Calculations on Mn2Fe5AuN7 (space group R3m) with r2SCAN yield a volume of 9.9 Å³ per atom.
With r²SCAN+rVV10, we obtain for tetragonal Cs$_4$TeO$_5$ (space group No. 79) an energy above competing phases of -61 meV/atom.
With r2SCAN, we obtain for cubic Hf$_{20}$Nb$_6$N$_{27}$ (space group No. 225) a density of 12.21 g/cm³, an energy above competing phases of 43 meV/atom, a cohesive energy of 7.35 eV/atom and a states at Fermi level of 0.30 per eV per atom.
With r²SCAN+rVV10, we obtain for tetragonal Zn$_4$Sb$_2$Te$_3$(100) surface (space group No. 141) a surface energy of 0.49 J/m².
Calculations on cubic perovskite SrVO$_3$ with r2SCAN yield a magnetic moment of 0.20 μB per atom.
With r2SCAN, we obtain for tetragonal Cd$_3$SnP$_2$Se$_2$ (space group No. 115) a formation energy of -0.45 eV per atom.
Calculations on trigonal RuIr$_2$Zn$_9$(10$\bar{1}$2) surface (space group No. 164) with r2SCAN yield a surface energy of 1.19 J/m².
Calculations on tetragonal WFePt$_2$ (space group No. 123) with r2SCAN yield a density of 17.98 g/cm³, an energy above competing phases of 185 meV/atom, a cohesive energy of 6.10 eV/atom and a states at Fermi level of 0.63 per eV per atom.
Calculations on CaFe3B2 (space group P6/mmm) with r2SCAN yield a bulk modulus of 140 GPa.
With r2SCAN, we obtain for hexagonal Pt$_5$Al(10$\bar{1}$2) surface (space group No. 189) a work function of 5.21 eV.
Calculations on monoclinic ZnGa$_4$GeSi$_3$O$_{15}$(001) surface (space group No. 11) with r2SCAN yield a surface energy of 0.48 J/m².
With r²SCAN+rVV10, we obtain for rhombohedral CaBi$_2$Te$_4$ (space group No. 166) a formation energy of -0.72 eV per atom.